Computed values

P1 Sr2 in R-3m by r2SCAN → volume 41.6 Å³ per atom